Calculated properties

We ran transition-state theory on RPBE with PBEsol's prefactor on a single Ga adatom on Ti(0001) (remark: the same calculation in r2SCAN+rVV10 missed its lab check on barriers) and found that its hopping rate per path in the easiest direction at 25 °C is 3.2e+10 s⁻¹ and its hopping rate per path in the easiest direction at 100 °C is 8.1e+10 s⁻¹.

We ran LDA + Kubo-Greenwood on PBEsol geometries on randomly distributed Cl_Ni substitutional defects in AlNi (Pm-3m) (6% of Ni sites, equivalent to 2.8 per 100 total lattice sites, no thermal vibrations, isotropic average) and found that its electrical resistivity in the T → 0 limit is 44.9 uOhm cm and its ρ_res/c (c = defect concentration) is 16 μΩ cm per % of sites.

When interstitial F in TiB2 (P6/mmm) (most stable site, F next to 1 B and 3 Ti, F taken from F2 gas) is calculated with r²SCAN+rVV10 on rescaled r²SCAN geometries (remark: not checked against measurements), the heat of solution without zero-point correction is 3.63 eV and the heat of solution with the ZPE correction calculated in r2SCAN is 3.70 eV.

We ran r²SCAN ΔSCF on a Ga atom (with a share of the trapped electrons; neighbours O at 1.84, 1.87 and 1.90 Å; nearest metal In at 2.65 Å; 1.56 Å from the defect) at an O vacancy with one H 2.6 Å away (charge -1; as H on metal; the missing O was bonded to 1 In, 1 Ga and 2 Zn; the metals nearest to the vacant site are Ga at 1.6 Å, In at 1.7 Å, Zn at 2.2 Å, Zn at 2.3 Å and Zn at 3.6 Å) in amorphous In-Ga-Zn-O (In:Ga:Zn = 2:1:1) (remark: not checked against measurements; a learned potential made the glass; metals trap two of the electrons, and in HSE06 such forms are almost never as stable as charge +1; without the cell's charged background, about 0.2 eV higher per unit of positive charge) and found that its EB(Ga 2p) − ⟨EB(Ga 2p, defect-free film)⟩ is -0.49 eV.

When a Cd–Fe defect pair (Cd_Ga–Fe_Ga) in alpha-GaN (charge 0, spin 2, about C1 symmetry, nucleus: N with 3 Ga at 1.95 to 1.97 Å and 1 Fe at 1.96 Å, 1.96 Å from the atom with the most spin) is calculated with HSE06 hybrid DFT, the principal component of A(¹⁴N) with the smallest absolute value is 5.21 MHz, the nitrogen-14 hyperfine interaction tensor eigenvalue with the middle absolute value is 6.07 MHz, the A(¹⁴N) principal value (largest in magnitude) is 9.85 MHz and the core contribution to A_iso(¹⁴N) is -1.87 MHz.

We ran rev-vdW-DF2 on an antiparallel bilayer of MgCl2 on SnS2 midway between AbC AcB and AbC BaC stacking (sites lettered from the bottom, anions in capitals, strained to a common lattice) (remark: not checked against measurements) and found that its energy measured from that of the AbC AcB stacking sequence is 11.36 meV per unit cell, its distance from the top atomic plane of the lower layer to the bottom atomic plane of the upper layer is 3.199 Å and its potential step ΔV (upper minus lower vacuum) is 97.8 mV.

When the reaction O-SnMe3* + H2O → O-SnMe2(OH)* + CH4 (co-reactant's ligand exchange; following O-H* + SnMe4 → O-SnMe3* + CH4; the grafted Sn is bonded to one O of the surface) on hydroxylated β-Ga2O3(010) with 5.8 terminal and 5.8 bridging OH/nm² (cell cross-section 1.37 nm² parallel to the surface) is calculated with transition-state theory on ωB97M-V//r²SCAN+rVV10 (remark: r2SCAN+rVV10 missed its lab check on barriers), the log10 k_ads→TS (k in s⁻¹) at 300 °C is -0.1 and the log10 k_ads→TS (k in s⁻¹) at 400 °C is 1.7.

We ran r²SCAN molecular dynamics on the recoil ejection of H2O from the surface of reconstructed amorphous SiO2 with OH, plus 1.4 HCl per nm² (H2O kicked as a whole along the outward surface normal, no covalent bonds to the surface, O 2.30 Å below the highest atom, 1.45 nm² cell, 0 K) (remark: not checked against measurements; a learned potential made the glass) and found that its estimated residual outward kinetic energy of H2O after escape, for a recoil energy of 1.128 eV is 0.09 eV and its estimated residual outward kinetic energy of H2O after escape, for a recoil energy of 1.682 eV is 0.64 eV.

When an N atom (bonded to 2 C and Ta, and to Hf of the surface; one of 2 alike) of intact adsorbed Ta(NMe2)5 on clean monoclinic HfO2(-111) surface (surface coverage 0.76 nm⁻²) is calculated with HSE06 ΔSCF on r²SCAN+rVV10 geometries (remark: not checked against measurements; partly dissociated, with a bond stretched by over 18%), the core-level N 1s binding-energy shift relative to N bonded to 2 C and Ta in gaseous Ta(NMe2)5, a mean over 5 such atoms is -0.03 eV.

When an MFM capacitor at 0 V (ferroelectric: Pca21 Hf0.5Zr0.5O2 (111), both electrodes: Ir (111)) (6 cation planes thick, ordered alloy, fcc Ir strained to fit the film, abrupt single-domain model, polarization counted from cubic fluorite, with 1/2 O removed and 1/2 F added for each outermost cation at its top interface, polarized away from the top interface, at the interface that the polarization points away from) is calculated with r²SCAN+rVV10 (remark: not checked against measurements), the surface density of contacts between the film's Zr and the electrode's Ir is 13.3 per nm², the closest Zr(film)···Ir(electrode) contact is 2.85 Å, the average Zr(film)–Ir(electrode) contact distance is 3.40 Å, the surface density of contacts between the film's Hf and the electrode's Ir is 15.5 per nm², the closest Hf(film)···Ir(electrode) contact is 2.91 Å and the average Hf(film)–Ir(electrode) contact distance is 3.46 Å.

We ran r2SCAN meta-GGA on Co→Rh substitution (Co in place of Rh) at the Σ3 (112)[1-10] symmetric tilt GB in CsCl-structure RhAl (most favorable segregation site, 1 solute per 0.87 nm²) and found that its r_min(Co–Al) measured from the solute is 2.50 Å, its r_min(Co–Rh) measured from the solute is 2.63 Å, its q_Bader of the Co solute is -1.00 e, its on-site moment of the Co solute by Hirshfeld population analysis is 1.39 μ_B and its Voronoi polyhedral volume of the Co solute atom is 13.3 Å^3.

When gaseous RhCp(C4H6) (name: (butadiene)(cyclopentadienyl)rhodium) is calculated with binary-encounter-Bethe (BEB) theory on G0W0 levels//ωB97X-D3(BJ) (remark: not checked against measurements), the 8 eV total electron ionisation (EI) cross-section is 0.176 Å², the 10 eV total electron ionisation (EI) cross-section is 1.45 Å², the 12 eV total electron ionisation (EI) cross-section is 3.35 Å², the 15 eV total electron ionisation (EI) cross-section is 6.92 Å², the 20 eV total electron ionisation (EI) cross-section is 13.3 Å² and the 30 eV total electron ionisation (EI) cross-section is 22.3 Å².

When an ordered monolayer of the alkyne C14H26 (R-C≡CH → RCC* + ½ H2, R = dodecyl) on bare Au(111) surface (Γ = 3.92 molecules nm⁻², 2/cell) is calculated with optB88-vdW on rev-vdW-DF2 geometries (remark: this kind of calculation missed its lab check; such changes were mostly too negative; noisy by about 0.05 eV; without the herringbone reconstruction), the work function shift ΔΦ on coating is -1.91 eV.

We ran r2SCAN meta-GGA on an O atom (bonded to 1 In and 2 Ga; 3.81 Å from the defect) at interstitial H (charge -1; as H on metal; nearest metals In at 1.8 Å, Ga at 2.3 Å, Ga at 2.5 Å, In at 3.0 Å and In at 3.1 Å) in a-InGaO (In:Ga = 1:2) (remark: such values missed their lab check; a learned potential made the glass; usually not the lowest form at this charge) and found that its ¹⁷O C_Q is -5.43 MHz and its ηQ is 0.84.

When a Pt–Te defect pair (Pt_Si–Te_Si) in Si-I (charge-state-specific ground-state geometry) is calculated with HSE06 hybrid DFT (remark: the spin is unsure), the (+1/0) charge transition level above the VBM at -1.5% hydrostatic volume change is 0.623 eV, the (+1/0) charge transition level above the VBM at +1.5% hydrostatic volume change is 0.630 eV, the defect level (+1/0) above Ev with -2% biaxial strain in the (001) plane, in the energetically preferred orientation is 0.490 eV, the defect level (+1/0) above Ev with +2% biaxial strain in the (001) plane, in the energetically preferred orientation is 0.386 eV, the defect level E(+1/0) − Ev in the most stable orientation, uniaxially stressed along [110] to -1% strain is 0.529 eV and the defect level E(+1/0) − Ev in the most stable orientation, uniaxially stressed along [110] to +1% strain is 0.570 eV.

When the gas-phase ligand exchange ReCl5 + Zn(C2H5)2 → Re(C2H5)Cl4 + Zn(C2H5)Cl is calculated with PW6B95-D3(BJ)//ωB97X-D3(BJ) (ωB97X-V for some structures) (remark: not checked against measurements; strong spin-orbit coupling is left out), the enthalpy change of the reaction at 298 K is -117.8 kJ/mol.